Simulation summary

CuTiSnS4 in Imma / r2SCAN / crystal density: 4.35 g cm⁻³ / ΔE vs. competing phases: 21 meV/atom / atomisation energy per atom: 4.27 eV per atom
Rb₂Mn₃S₄ (rubidium manganese sulfide) in P1, #1 / r²SCAN+rVV10 / crystal density: 3.58 g cm⁻³ / ΔE vs. competing phases: 24 meV/atom / atomisation energy per atom: 4.00 eV per atom [experiment: Rb2Mn3S4 (orthorhombic, Cs2Mn3S4 type, Ibam): density 3.42 g/cm³ (single crystal, X-ray)]